First-principles data

With DFT (PBEsol), we obtain for In2SbBi (space group P21/m) (+0.8% biaxial strain in the (001) plane) a d<sub>max</sub> from Bi to its first coordination shell of 3.104 Å and a lattice strain Δd/d<sub>0</sub> of the (001) planes of -0.798 %.
With PBE+D3(BJ), we obtain for demicheleite-(Br) (BiSBr) (space group Pnma) (+2% biaxial strain in the (010) plane) a d<sub>max</sub> from Bi to its first coordination shell of 3.039 Å.